{"formula": "diamond cubic elemental silicon", "sg": "Fd-3m", "case": "Ta interstitial (Ta_i), charge 0, spin 1/2, about C3v symmetry, nucleus: Si with 4 Si at 2.34 to 2.35 Å, 4.53 Å from the atom with the most spin, mean of 3 alike", "xc": "PBEsol on HSE06 geometries", "remark": "sensitive to the k-mesh", "net spin on the atom (in its Voronoi cell) [electrons]": 0.006}